Simulation summary

## Cu4HfY [P4/mmm, no. 123], silver substituting for copper (10-fold site), dopant: Ag, 3.12%
DFT-r2SCAN results
density of electronic states g(E) within roughly 0.4 eV on either side of the Fermi level: 0.360 states/eV per atom

## Lu2SiGeO7 [Cm, no. 8]
DFT-r2SCAN results
average electron effective mass: 0.44 m₀